Simulation summary

[HSE06] Si3N4 glass, Sb_{Si}, average over sites (remark: this method missed its lab check in oxides; a learned potential made the glass): vertical level above valence band (charge +1 to 0) = 2.79 eV, vertical level below conduction band (charge +1 to 0) = 1.43 eV, vertical level above valence band (charge 0 to +1) = 0.50 eV, vertical level below conduction band (charge 0 to +1) = 3.66 eV, vertical level above valence band (charge 0 to -1) = 2.93 eV, vertical level below conduction band (charge 0 to -1) = 1.28 eV